First-principles data

1. pristine m-HfO<sub>2</sub>(-111) after substitution of S for 10.7 O/nm², reaction O(surface) + 1/2 S2(g) → S(surface) + 1/2 O2(g), 1.31 nm² supercell: rev-vdW-DF2//r²SCAN+rVV10 (remark: not checked against measurements; a rebuilt layer, which a real surface needn't reach) mean reaction energy between zero coverage and this coverage 2.18 eV
2. F-covered Al(110) at a coverage of 4.4 F atoms/nm², starting from the clean surface, reaction 1/2 F2(g) → F(surface), 0.90 nm² supercell: RPBE//r²SCAN+rVV10 (remark: r2SCAN+rVV10 missed its lab check; a rebuilt layer, which a real surface needn't reach) mean reaction energy between zero coverage and this coverage -4.27 eV, ΔE<sub>r</sub> averaged over the coverage interval starting at 2.2 nm⁻² and ending at this coverage -4.41 eV